HSE06@PBE gives WMo3S8 (Pmm2) (+1% biaxial strain in the (010) plane) a calculated minimum direct energy gap of 1.951 eV. DFT (LDA) gives a two-dimensional (2D) nanosheet of InSbSe2Te a calculated band-gap energy of 0.00 eV. DFT (LDA) predicts that Ti3Se2O4 (C2) ((001) plane strained biaxially by +3%, remaining dimensions unchanged) has a calculated minimum direct energy gap of 1.271 eV. DFT (PBEsol) gives NbSi3C2Ge2 (Amm2) (at 10 GPa) a lattice constant a of 3.586 Å, a unit-cell parameter b of 5.959 Å, a c lattice constant of 10.90 Å, a density of 4.941 g/cm3 and a mean nearest-neighbour distance of 1.993 Å. rev-vdW-DF2 predicts that Ba2CaOsO6 (Fm-3m) has a formation energy of -2.51 eV per atom. DFT (PBEsol) predicts that PbSnHfTiO6 (F-43m) (at 9 GPa) has a calculated band-gap energy of 1.98 eV. SevenNet-l3i5 (machine-learned potential) gives Ge3C (P2/m) ((001) plane strained biaxially by +2.4%, remaining dimensions unchanged) (remark: doubtful: it relaxed to a cell whose proportions differ from the given one's by over 8%) a strain energy Es of 9.644 meV/atom and a mean in-plane stress (negative in compression) of 3.251 GPa. PET-OMat-S (machine-learned potential) predicts that Ga4N (Pm-3m) has a volume of 16.9 Å³ per atom. DFT (PBEsol) predicts that Ga2Al2PAs3 (Amm2) (remark: without LO-TO splitting) has a highest phonon wavenumber at q = 0 (without LO–TO splitting) of 408 cm-1. DFT (r2SCAN) gives Na3WN3 (Cc) (remark: doubtful) a hole conductivity effective mass (directional harmonic mean) of 3.066 m₀. PET-OMat-S+D3(BJ) (machine-learned potential) gives 4H-ZnS (P6_3mc) (biaxially strained by -1.6% in the (0001) plane) a strain energy Es of 4.940 meV/atom and a mean in-plane stress (negative in compression) of -2.620 GPa. GFN1-xTB (tight binding) predicts that 2H-AlP ([1-100] axis strained uniaxially by +2%) has a strain energy Es of 2.663 meV/atom and a tension-positive uniaxial stress of 1.979 GPa. PBE+SOC predicts that CoTe (P6_3/mmc) (biaxially strained by +0.75% in the (0001) plane) has a calculated band-gap energy of 0.00 eV. DFT (r2SCAN) predicts that W2Ti2C3Si (P-3m1) (applied [11-20]–[1-100] shear of +3.6%) has a calculated band-gap energy of 0.00 eV. DFT (PBE) predicts that ordered Ba0.5Sr0.5TiO3 (I4mm) (biaxially strained by -1.2% in the (001) plane) has a volume of 12.8 Å³ per atom. DFT (PBEsol) predicts that cubic ZrO2 (Fm-3m) has a lattice constant a of 5.064 Å, a density of 6.302 g/cm3, a mean nearest-neighbour distance of 2.193 Å and a closest interatomic contact involving zirconium of 2.193 Å. In experiments on it, a = 5.117 Å (cubic fluorite, high-temperature phase) and the density is 6.09 g/cm³ (cubic, approximate).